Computed values

isotropic Eliashberg theory in r2SCAN predicts that Ti4N3 in P2/c, #13 has a r2SCAN superconducting transition temperature from isotropic Eliashberg theory of 0.5 K. r²SCAN gives the (10-10) face of In2PbSnBi2 in P-6m2, #187 an E_surf of 0.3 J/m^2. phonons alone in r2SCAN, at 300 K predicts that Ti2ZnAl3 in Cmmm, #65 (spin-orbit: if heavy) has a ρph(300 K) from r2SCAN with any SOC correction of 14.68 μΩ cm and a r2SCAN electron mean free path at room temperature, including any spin-orbit correction of 10.4 nm. r²SCAN gives CdRh2O4 in Fd-3m, #227 a net spin moment of 0.0 Bohr magnetons per atom. r2SCAN+U gives Li2VO3 in C2/c, #15 a maximum atomic magnetic moment μ_max of 0.78 μB, a magnetic polarization J of 0.00 T and an E(lowest non-FM order) − E(FM) of -6 meV per magnetic atom. the bands' velocities (r2SCAN, with PBEsol's spin-orbit correction) predicts that Mg2HfN2 in P63mc, #186 (spin-orbit: if heavy) has a Drude plasma energy at the r2SCAN level, with any correction for the spin-orbit interaction of 3.32 eV. r²SCAN predicts that CuBS2 in Pmc21, #26 has a formation energy per atom of -0.4 eV/atom. r2SCAN with the coupling to phonons predicts that La4As3 in I-43d has a linear specific heat coefficient at the r2SCAN level of 34.72 mJ/(mol K²). r²SCAN gives Sc7B8O3 in P-3m1, #164 (spin-orbit: if heavy) a minimum over directions of the phonon-limited resistivity ρ at room temperature (r2SCAN, with SOC correction if any) of 20.76 μΩ cm, a resistivity anisotropy ρ_max/ρ_min (r2SCAN, with any spin-orbit correction) of 1.54, a ρph(77 K) from Ziman's formula (r2SCAN, with any SOC correction) of 0.65 μΩ cm, a relative temperature coefficient of the electron-phonon resistivity, d(ln ρ)/dT, at room temperature of 0.518 % per K, an electron transport relaxation time τtr at room temperature (Drude model, r2SCAN, incl. any SOC correction) of 18.7 fs and a Drude plasma energy at the r2SCAN level, with any correction for the spin-orbit interaction of 3.34 eV. r²SCAN predicts that the (01-12) face of Ti3Mo4C7 in R-3m, #166 has an E_surf of 2.8 J/m^2. r2SCAN's bands fitted to HSE06's (with spin-orbit coupling) gives TlNbSe3 in P212121 (temperature: 600, bands: hse06, carriers: electrons, doping: 19) a HSE06+SOC band gap of the bands used of 0.61 eV. Boltzmann equation in r2SCAN predicts that SrZnGaSi5As2 in P3m1, #156 (remark: without scattering by electrons; metallic, and in good metals electrons carry most of the heat; the lattice part leaves out scattering by electrons, so may be too high) has a maximum-to-minimum directional phonon thermal conductivity ratio at room temperature from the r²SCAN functional of 11.9, a smallest principal value of the lattice thermal conductivity tensor at room temperature calculated with the r²SCAN functional of 1.05 W/m·K and an orientation-averaged phonon thermal conductivity at room temperature from r²SCAN Boltzmann transport calculations of 8.67 W/m·K.